Computed values

- reaction MoOCl$_{4}$* + Al* → MoOCl$_{3}$* + AlCl* on the Mo(321) surface: RPBE//rev-vdW-DF2 (remark: this method puts whole depositions too far uphill) reaction energy (each species adsorbed separately) -1.24 eV
- c-[CCCH$_{2}$CH$_{2}$CHCHCH$_{2}$CH$_{2}$]* + O* → c-[CCCH$_{2}$CH$_{2}$CHCHCH$_{2}$CH]* + OH* on Ru(0001): RPBE//rev-vdW-DF2 (remark: not checked against measurements) reaction energy (each species adsorbed separately) 0.53 eV